{"compound": "Nb3Mo2Co", "space_group": "Cmmm", "method": "MACE-MPA-0 (machine-learned potential)", "K0 [GPa]": 220}
{"compound": "AuZnInSe3", "space_group": "Cm", "method": "MACE-MPA-0+D3(BJ) (machine-learned potential)", "mean atomic volume [Å³ per atom]": 25.8}
{"compound": "MoInO2", "space_group": "R-3m", "method": "r2SCAN", "mean atomic volume [Å³ per atom]": 13.0}
{"compound": "MgPd5In2", "space_group": "I4/mmm", "method": "HSE06", "calculated bandgap [eV]": 0.00}
{"compound": "MnFe3", "space_group": "P4/mmm", "method": "PBEsol", "enthalpy of formation [eV per atom]": 0.04}
{"compound": "HfAlGa2", "space_group": "P4/mmm", "method": "PBEsol", "calculated bandgap [eV]": 0.00}
{"compound": "ZrTaMo4", "space_group": "Cmmm", "method": "AM05", "density of states within about 0.2 eV of the Fermi energy [states/eV per atom]": 0.533}
{"compound": "W2AuSe4", "space_group": "Fd-3m", "method": "PET-OMat-S (machine-learned potential)", "G_VRH [GPa]": 11.55, "modulus of elasticity (Hill average) [GPa]": 33.17, "stiffness matrix element C11 [GPa]": 107.5, "stiffness matrix element C12 [GPa]": 76.53, "stiffness matrix element C44 [GPa]": 9.48, "polycrystalline Poisson's ratio ν (Hill average)": 0.436}
{"compound": "FeZn13", "space_group": "C2/m", "system": "(001)-plane biaxial strain: -1.2%", "method": "r²SCAN+rVV10", "density of states within about 0.4 eV of the Fermi energy [states/eV per atom]": 0.272}
{"compound": "Ti2FeIr2PdAl2", "space_group": "P-4m2", "method": "HSE06", "mean atomic volume [Å³ per atom]": 13.8}
{"compound": "KCN (potassium cyanide)", "space_group": "R3m", "system": "under 10 GPa pressure", "method": "r2SCAN", "electron effective mass m* [m_0]": 0.72}
{"compound": "InGa2Al3N6", "space_group": "P3m1", "system": "-2.25% (0001) biaxial strain, out-of-plane dimension fixed", "method": "PBEsol", "remark": "doubtful", "static dielectric constant ε0": 9.6}
{"compound": "Mg3CdF8", "space_group": "Cmmm", "system": "+3% (100) biaxial strain, out-of-plane dimension fixed", "method": "r2SCAN", "remark": "doubtful", "harmonic average of the effective mass of holes over crystal directions [m_0]": 1.681}
{"compound": "Eu2Co3RuSi4", "space_group": "C222", "system": "uniaxial [010] strain of +3%", "method": "PBEsol", "unit-cell edge length a [Å]": 5.536, "cell parameter along the b axis [Å]": 10.17, "c-axis length [Å]": 5.537, "ρ [g/cm³]": 7.398, "⟨dNN⟩ [Å]": 2.423, "min. Ru–1NN distance [Å]": 2.322}
{"compound": "Cd3Zn5Se4Te4", "space_group": "R3m", "system": "-2.25% uniaxial strain along [0001]", "method": "Stillinger-Weber (force field)", "mean atomic volume [Å³ per atom]": 27.0}
{"compound": "ZnMoO4 (zinc molybdenum oxide)", "space_group": "I4_1/a", "method": "PBEsol", "electron effective mass m* [m_0]": 0.99}